First-principles data

ordered Mo0.5W0.5C (P-1)
functional: optB86b-vdW
remark: doubtful: it includes the strain energy of another functional's geometry
energy of mixing from WC and MoC in the Cmcm structure: -5.224 meV/atom